First-principles data

Task: estimate the r2SCAN+rVV10 result for the (12-1) surface of realgar (As4S4) in P21/c.
Answer: specific surface energy 0.19 J/m^2

Q: What does r²SCAN give for the (100) surface plane of BaO3Se in P21/m, no. 11?
A: The specific surface energy is 0.38 J/m^2.

Task: estimate the r²SCAN result for the (10-12) surface plane of N3SiY4 in P63/mmc, no. 194.
Answer: specific surface energy 1.58 J/m^2

Q: What does r²SCAN give for the (331) surface plane of Nb3Pt in Fm-3m, no. 225?
A: The specific surface energy is 2.36 J/m^2.

Q: What does r²SCAN give for the (101) surface plane of CaPt3Si2 in C2/m, no. 12?
A: The specific surface energy is 1.29 J/m^2.

Task: estimate the r2SCAN+rVV10 result for the (111) surface plane of ordered ZnGeSb0.5As1.5 in C2, no. 5 (remark: may be polar).
Answer: specific surface energy 0.85 J/m^2

Q: What does PBEsol give for the (301) surface plane of SnTa8 in I4/mmm, no. 139?
A: The specific surface energy is 2.39 J/m^2.

Q: What does r²SCAN give for the (10-1) surface plane of P5Y in P21/m, no. 11?
A: The specific surface energy is 0.79 J/m^2.

Q: What does r2SCAN+rVV10 give for the (102) surface of Ag2InGaTe4 in I-4?
A: The specific surface energy is 0.43 J/m^2.

Q: What does r²SCAN give for the (01-12) surface of Mg3MoO6 in R-3?
A: The specific surface energy is 1.10 J/m^2.

Task: estimate the r²SCAN result for the (101) surface plane of InSbSe in Pm, no. 6 (remark: may be polar).
Answer: specific surface energy 0.32 J/m^2

Q: What does r²SCAN give for the (013) surface plane of Al3CN3Si in Pm, no. 6?
A: The specific surface energy is 2.55 J/m^2.